DFT results

DFT-PBEsol predicts that Nb$_6$Zn$_2$Mg$_3$In (I4mm, no. 107) has an average DOS within approximately ±0.4 eV of the Fermi level of 0.626 states/eV per atom and an enthalpy of mixing ΔH$_{mix}$ from the P4/mmm end members Nb$_3$ZnIn$_2$ and Nb$_3$ZnMg$_2$ of -39.77 meV atom⁻¹.

DFT (LDA) predicts that B2 TiRu (Pm-3m) has an average DOS within approximately ±0.4 eV of the Fermi level of 0.308 states/eV per atom.

DFT-HSE06 gives a neutral Ni vacancy (next to 4 Fe and 8 Pt) in Fe2Pt4Ni3 (C2/m) (36-atom cell) an average DOS within approximately ±0.4 eV of the Fermi level of 0.331 states/eV per atom, a spin polarization ratio near the Fermi energy of -37.08 %, a net spin magnetization integrated over the cell of 43.68 μB and a maximum site-projected spin moment of 3.667 μB.

DFT-PBEsol gives a neutral magnesium vacancy defect in MgYPd$_5$P$_2$ (P4/mmm, no. 123) (supercell size: 36 atoms) an average DOS within approximately ±0.4 eV of the Fermi level of 0.270 states/eV per atom.